crystal, symmetry, functional, result
trigonal Ag2Al3Cu4Pt, "P3m1, no. 156", GGA-PBEsol, electronic DOS in a window of about ±0.2 eV centered on the Fermi energy 0.352 states/eV per atom
monoclinic Al2CPr2Ru2, "C2/m, no. 12", r²SCAN, electronic DOS in a window of about ±0.2 eV centered on the Fermi energy 0.766 states/eV per atom; spin polarization near E_F 28.90 %; maximum site-projected spin moment 1.935 μB